DFT results

A neutral Nb vacancy (site 3 of 3) in Nb5Ru3 in P4/mmm (32-atom cell, Ru-rich) was studied in GGA-PBEsol, where its E_f equals 1.7 eV.
A (001)-oriented film of MgRuO4 (film thickness ca. 8 Å, Miller indices {101} in the underlying tetragonal lattice, S substitution at the outermost O positions) was studied in HSE (remark: doubtful), where its calculated bandgap equals 0.9 eV.
Within PBEsol+SOC, Ag6NiRh2Au3 in Cmmm is found to have a density of states N(E) averaged over approximately EF ± 0.4 eV of 0.889 states/eV per atom, a largest local magnetic moment (spin contribution) of 0.460 μ_B and a maximum magnitude of the site-projected orbital moment of 0.098 μ_B.
Within HSE, Mo substituting for Zn in chalcopyrite ZnSnP2 in I-42d (1 in 8) is found to have a calculated largest Eg near the Fermi energy of 0.602 eV and a calculated highest occupied to lowest unoccupied eigenvalue gap of 0.602 eV. Experiment gives undoped ZnSnP2 (I-42d) a band gap of 1.66 eV.
Si substituting for Ge in Sc8Ge3BiTe4 in R-3m (1 in 6) was studied in DFT-LDA, where its density of states N(E) averaged over approximately EF ± 0.4 eV equals 0.290 states/eV per atom.
Within r²SCAN, a neutral zirconium monovacancy (site 1 of 3) in Zr8CO3 in C2/m, No. 12 (calculated in a cell of 36 atoms) is found to have a mean outward relaxation of the nearest neighbours around the defect of 0.129 Å and a maximum host-atom displacement of 0.138 Å.
Within r²SCAN, a neutral zirconium monovacancy in Zr4MoIr3 in I4/mmm, No. 139 (calculated in a cell of 32 atoms) is found to have a mean outward relaxation of the nearest neighbours around the defect of 0.026 Å and a maximum host-atom displacement of 0.185 Å.
Within GGA-PBEsol, a neutral aluminum antisite on the arsenic site (site 3 of 5) in ordered In0.4Al0.6As in Cm, No. 8 (vs. pure elements, 30 atoms/cell) is found to have an E_f of 3.3 eV.
An iodine-for-tellurium substitution in beryllium telluride in P42/mnm, No. 136 (sublattice concentration 1/16) was studied in HSE, where its substitution energy E_sub equals 2.4 eV.
Within AM05, HfTiNbMn3 in I4/mmm is found to have a magnetic moment per atom of 0.2 Bohr magnetons per atom.
ordered HfSe1.5Te0.5 in Pm, No. 6 was studied in HSE06+D3, where its calculated bandgap equals 0.4 eV.
Within GGA-PBEsol, a neutral sodium monovacancy in Na2ThAs2 in P-3m1, No. 164 (vs. pure elements, 45 atoms/cell) is found to have an E_f of 1.7 eV.